YZrRu2 (P4/mmm), dilute Pb solute
functional: r2SCAN meta-GGA
dilute heat of solution of Pb: 0.22 eV
solution enthalpy ΔH_sol of Pb at the solid solubility limit: 1.55 eV
ΔV per Pb atom: -4.1 Å^3

Co2AlSi2 (P-3m1), dilute Pb solute
functional: r2SCAN meta-GGA
dilute heat of solution of Pb: 3.04 eV
solution enthalpy ΔH_sol of Pb at the solid solubility limit: 3.04 eV
ΔV per Pb atom: 13.5 Å^3

CrB-type YSi, dilute Pb solute
functional: r2SCAN meta-GGA
dilute heat of solution of Pb: -0.22 eV
solution enthalpy ΔH_sol of Pb at the solid solubility limit: 0.74 eV
ΔV per Pb atom: 14.2 Å^3
binding energy E_b of the Pb–vacancy pair: 0.40 eV